Computed values

r²SCAN+rVV10 predicts that Tl4CeY3Se8 (R-3m) has an E_VBM − E_VBM(opposite spin) of 0.47 eV and an opposite-spin conduction band edge above the CBM of 0.13 eV.
r²SCAN+rVV10 predicts that CsNaPaS3 (P21/m, No. 11) has an E_VBM − E_VBM(opposite spin) of 2.21 eV and an opposite-spin conduction band edge above the CBM of 0.35 eV.
r²SCAN+rVV10 predicts that CsEuVS4 (P21/m, No. 11) has an E_VBM − E_VBM(opposite spin) of 1.50 eV and an opposite-spin conduction band edge above the CBM of 0.29 eV.
r²SCAN+rVV10 gives C12H8Cl2CoN4 (Fdd2, No. 43) an E_VBM − E_VBM(opposite spin) of 0.22 eV and an opposite-spin conduction band edge above the CBM of 0.20 eV.
r²SCAN+rVV10 predicts that AlTa4Te6Se2 (Imm2, No. 44) has an E_VBM − E_VBM(opposite spin) of 0.28 eV and an opposite-spin conduction band edge above the CBM of 0.02 eV.
r²SCAN+U gives NpZr2F11 (Ibam, No. 72) an E_VBM − E_VBM(opposite spin) of 4.46 eV and an opposite-spin conduction band edge above the CBM of 0.01 eV.
r²SCAN+U gives Cd2Fe2O7 (Fd-3m, No. 227) an E_VBM − E_VBM(opposite spin) of 0.31 eV and an opposite-spin conduction band edge above the CBM of 0.47 eV.
r²SCAN+U predicts that Ba2YWO6 (P42/m) has an E_VBM − E_VBM(opposite spin) of 2.34 eV and an opposite-spin conduction band edge above the CBM of 0.43 eV.
r²SCAN+rVV10 gives C20H26MnN4O12S2 (P-1, No. 2) an E_VBM − E_VBM(opposite spin) of 1.96 eV and an opposite-spin conduction band edge above the CBM of 0.00 eV.
r²SCAN+rVV10 predicts that Cs3Y3PuS8 (R-3m, No. 166) has an E_VBM − E_VBM(opposite spin) of 0.45 eV and an opposite-spin conduction band edge above the CBM of 1.14 eV.
r²SCAN+U predicts that MgMnF4 (Cmmm, No. 65) has an E_VBM − E_VBM(opposite spin) of 2.95 eV and an opposite-spin conduction band edge above the CBM of 0.72 eV.
r²SCAN+U gives MgNi4O5(O2)2 (P2/c, No. 13) an E_VBM − E_VBM(opposite spin) of 0.92 eV and an opposite-spin conduction band edge above the CBM of 0.46 eV.